{"formula": "chalcopyrite MgSiAs2", "case": "temperature: 300, mass of: Mg, mass: 112.4", "xc": "Boltzmann equation in PBEsol, with Mg's mass set to 112.4", "share of the lattice thermal conductivity that is tunnelling between modes at 300 K by the Boltzmann equation in PBEsol, with one element's mass changed [%]": 1.52, "share of the heat-carrying phonons' scattering that is by four-phonon collisions at 300 K by the Boltzmann equation in PBEsol, with one element's mass changed [%]": 11.7, "free path beyond which half of the heat is carried at 300 K by the Boltzmann equation in PBEsol, with one element's mass changed [nm]": 157.4, "lattice thermal conductivity along a at 300 K by the Boltzmann equation in PBEsol, with one element's mass changed [W/(m K)]": 6.98, "lattice thermal conductivity along b at 300 K by the Boltzmann equation in PBEsol, with one element's mass changed [W/(m K)]": 6.98, "lattice thermal conductivity along c at 300 K by the Boltzmann equation in PBEsol, with one element's mass changed [W/(m K)]": 6.04}